crystal & functional & remark & activation energy (E$_a$) relative to the adsorbed reactant state [eV] \\
\hline
surface reaction CH$_3$C(C)C(CH$_2$)O_ads → CH$_3$C(C)C(CH)O_ads + H_ads on single-crystal Ru(0001) & rev-vdW-DF2 & this method missed its lab check & 0.76 \\
BHN(CH$_3$)$_2$* → N(CH$_3$)$_2$* + BH* on Mo(321) & optB88-vdW//rev-vdW-DF2 & the same calculation in rev-vdW-DF2 missed its lab check & 0.86 \\